Simulation summary

transition-state theory on HSE06-D3(BJ)//r²SCAN+rVV10 predicts that the etch step (*O)3Si(SH) + H2O(g) → (*O)2Si(OH)(SH) + *OH (H2O breaking the Si-O back bond) on single-silanol-terminated (101) surface of α-cristobalite SiO₂ with a hydroxyl density of 4.9 nm⁻² (A_cell = 1.63 nm²) (remark: r2SCAN+rVV10 missed its lab check on barriers) has a log10 of the rate of crossing the barrier in s⁻¹ (from the gas at 1 Torr, per free site, 25 °C) of -20.4, a log10 of the rate of crossing the barrier in s⁻¹ (from the gas at 1 Torr, per free site, 250 °C) of -11.0, a log10 of the rate of crossing the barrier in s⁻¹ (from the gas at 1 Torr, per free site, 600 °C) of -5.9, a log10 of the rate constant of crossing the barrier in s⁻¹ (from the adsorbed state, 25 °C) of -18.7, a log10 of the rate constant of crossing the barrier in s⁻¹ (from the adsorbed state, 250 °C) of -5.8 and a log10 of the rate constant of crossing the barrier in s⁻¹ (from the adsorbed state, 600 °C) of 1.0. r²SCAN+rVV10 predicts that tetragonal (P42/nmc) Hf0.5Zr0.5O2 with Ti on 6.25% of the cation sites (clamped to the polar phase's (111) plane at +1% biaxial strain, in its own lowest orientation, one quasi-random Hf15Zr15Ti2O64 cell) (remark: the tetragonal cell is distorted, and is tetragonal only on average) has an effective coordination number of Ti of 4.9, a mean bond length of Ti of 1.929 Å, an effective coordination number of Hf of 6.1, a mean bond length of Hf of 2.108 Å, an effective coordination number of Zr of 6.7 and a mean bond length of Zr of 2.152 Å.